HSE06 hybrid DFT run on Ru on S's site in free-standing monolayer 2H-MoS2 (remark: a hybrid suits the metal reservoir poorly; a lower bound, as the guest's own compounds aren't counted; not checked against measurements) finished: formation enthalpy of the neutral defect, ΔHf(q = 0), Mo-rich, Ru chemical potential set by hcp Ru = 2.72 eV, formation enthalpy of the neutral defect, ΔHf(q = 0), S-rich, Ru chemical potential set by hcp Ru = 4.18 eV